Simulation summary

formula; system; method; remark; log10 of the uptake selectivity for Cu(111) over SiO2 (ratio of rates) at 150 °C; log10 of the uptake selectivity for Cu(111) over SiO2 (ratio of rates) at 250 °C
bare Cu(111) vs. a-SiO2 (4.1 OH/nm²); "initial uptake of tetrakis(dimethylamido)zirconium after the inhibitor (dimethylamino)trimethylsilane (100 Pa; a full layer wherever it stays), precursor at 10 Pa"; transition-state theory on r2SCAN+rVV10 (no better than guessing on published processes); "this method missed its lab check on sticking probabilities; first steps on ideal surfaces, not a film's selectivity; one patch of a glass that a learned potential made; the slab has a lower form; this approach missed its lab check on selectivity; uptake on Cu(111) may be too high; uptake on SiO2 may be too high"; 19.9; 18.1